Simulation summary

Calculations on BaCa3Sn2Bi2 (Fmmm) with r²SCAN (remark: doubtful: the cell and its end members may not have kept one structure) yield an E_mix (ref. Ca2SnBi and Ba2SnBi, both P4/mmm) of 53.86 meV per atom.